Relaxed structures from a DFT study of the reaction N-H* + N-Si(NH2)3* → (N)2Si(NH2)2* + NH3 (condensation; following N-H* + SiCl4 → N-SiCl3* + HCl and then N-SiCl3* + NH3 → N-SiCl2(NH2)* + HCl and then N-SiCl2(NH2)* + NH3 → N-SiCl(NH2)2* + HCl and then N-SiCl(NH2)2* + NH3 → N-Si(NH2)3* + HCl; the grafted Si is bonded to one NH of the surface) on β-Si3N4(0001) with 6.0 NH2 and 6.0 NH per nm²

They can include metastable forms, forms that only their symmetry keeps from distorting, and reference structures, such as a clean host or a free molecule. Many lattices were held, and may come from another functional. Learned potentials proposed many of the starting structures, and made any amorphous part.

A slab (47 H, 71 N and 46 Si atoms), relaxed in r2SCAN+rVV10 with the first 60 atoms held:
164
Lattice="13.1581 0 0 -6.5791 11.3953 0 0 0 25" pbc="T T F"
H 10.907 0.976 6
H 6.859 1.361 6
H 1.971 1.461 6
H 4.328 4.775 6
H 0.28 5.159 6
H 8.55 5.26 6
H -2.251 8.573 6
H 6.859 8.958 6
H 1.971 9.058 6
H 4.546 1.866 6.36
H -0.657 2.727 6.36
H 9.268 3.005 6.359
H -2.033 5.664 6.36
H 5.922 6.525 6.36
H 2.69 6.803 6.359
H 4.546 9.463 6.36
H -0.657 10.323 6.36
H -3.89 10.602 6.359
N 8.772 0 7.197
Si 10.487 0.212 7.197
Si 7.731 1.378 7.197
Si 1.52 2.207 7.197
N -0.203 2.392 7.197
N 4.609 2.426 7.197
N 8.752 2.779 7.197
N 2.193 3.798 7.197
Si 3.908 4.011 7.197
Si 1.152 5.177 7.197
Si 8.099 6.006 7.197
N -1.97 6.225 7.197
N 6.376 6.19 7.197
N 2.173 6.577 7.197
N -4.386 7.597 7.197
Si -2.672 7.809 7.197
Si 7.731 8.975 7.197
Si 1.52 9.804 7.197
N -0.203 9.989 7.197
N 4.609 10.023 7.197
N -4.406 10.375 7.197
N 4.386 0 8.649
N 10.985 1.02 8.649
N 1.97 1.372 8.649
N 6.782 1.406 8.649
Si 5.059 1.591 8.649
Si -1.152 2.42 8.649
Si 9.251 3.586 8.649
N -2.193 3.798 8.649
N 4.406 4.818 8.649
N 0.203 5.205 8.649
N 8.549 5.171 8.649
Si -1.52 5.39 8.649
Si 5.427 6.218 8.649
Si 2.672 7.384 8.649
N 4.386 7.597 8.649
N -2.173 8.617 8.649
N 1.97 8.969 8.649
N 6.782 9.003 8.649
Si 5.059 9.188 8.649
Si -1.152 10.017 8.649
Si -3.908 11.183 8.649
Si 10.491 0.203 10.1
Si 7.74 1.392 10.1
Si 1.505 2.211 10.097
N -0.219 2.394 10.09
N 4.615 2.42 10.085
N 8.764 2.793 10.094
N 2.188 3.801 10.116
Si 3.906 4.003 10.107
Si 1.161 5.192 10.102
Si 8.087 6.009 10.1
N -1.957 6.213 10.094
N 6.358 6.19 10.101
N 2.192 6.591 10.123
N -4.386 7.599 10.128
Si -2.665 7.795 10.1
Si 7.738 8.987 10.1
Si 1.505 9.802 10.102
N -0.218 9.984 10.09
N 4.614 10.009 10.096
N -4.407 10.391 10.091
N 2.192 11.393 10.131
N 10.98 1.016 11.548
N 1.951 1.385 11.548
N 6.791 1.427 11.546
Si 5.07 1.576 11.532
N 8.558 5.188 11.548
Si -1.176 10.009 11.54
Si -3.92 11.207 11.547
Si -1.156 2.41 11.554
Si 9.257 3.609 11.551
N -2.181 3.804 11.647
N 4.382 4.806 11.569
N 0.232 5.245 11.561
Si -1.494 5.393 11.557
Si 5.409 6.194 11.561
Si 2.662 7.399 11.6
N -2.169 8.598 11.552
N 1.944 8.973 11.566
N 6.793 9.01 11.554
Si 5.075 9.185 11.555
N -2.203 11.391 11.613
N 4.383 7.598 11.672
N -0.151 2.41 12.934
N 4.547 2.41 12.908
N 8.748 2.742 12.934
N 6.437 6.17 12.918
N -2.025 6.254 12.935
N -0.18 10.056 12.918
N 4.569 10.08 12.923
N -4.406 10.329 12.927
Si 10.463 0.248 13.01
Si 7.71 1.384 13.014
Si 1.547 2.232 13.009
Si 3.92 3.987 13.047
Si 1.154 5.186 13.033
Si 8.125 6.005 13.014
Si -2.682 7.83 13.017
Si 7.728 8.963 13.01
Si 1.504 9.835 13.003
N 2.201 3.831 13.146
N 2.171 6.604 13.086
N 8.76 0.019 13.173
N -4.388 7.6 13.185
H 4.135 1.778 13.594
H 9.504 2.687 13.619
H -0.474 3.121 13.595
H -2.473 5.618 13.598
H -3.657 10.299 13.619
H -0.521 10.737 13.597
H 4.259 9.475 13.676
H 5.976 6.471 13.767
N 10.908 1.135 14.422
N 6.715 1.304 14.422
N 2.124 1.424 14.416
N 0.066 4.998 14.361
N 8.678 5.183 14.43
N -2.228 8.73 14.42
N 1.94 8.97 14.421
N 6.746 8.977 14.441
H 11.883 1.377 14.544
H -0.632 5.718 14.492
H 4.961 7.856 14.493
H -1.244 8.939 14.534
H 1.815 0.487 14.626
H 6 2.004 14.563
H 8.382 4.226 14.564
H 5.537 4.344 14.607
N 4.536 4.51 14.559
Si 2.55 7.39 14.594
H 6.241 9.841 14.604
H 4.39 5.476 14.856
N 4.229 7.385 15.021
H 2.264 1.992 15.24
H 0.526 4.761 15.228
H 2.131 9.585 15.203
H 10.478 0.831 15.284
H 7.198 1.08 15.281
H 8.612 5.719 15.286
H -2.638 8.396 15.283
H 7.27 8.717 15.269
H 4.365 7.614 15.999
N 1.926 6.733 16.055
H 0.928 6.731 16.194
H 2.332 5.877 16.409
